Calculated properties

Compound; Symmetry; System; Method; Minimum Ti-Mo distance [angstrom]; Displacement of Ti from the ideal lattice site [angstrom]
molybdenum (Mo); Im-3m; Al-Ti pair (Al on Mo's site and Ti on Mo's site), supercell of 108 sites, pair 2.77 Å apart on sites 2.73 Å apart, no host atom adjacent to both; r²SCAN; 2.72; 0.04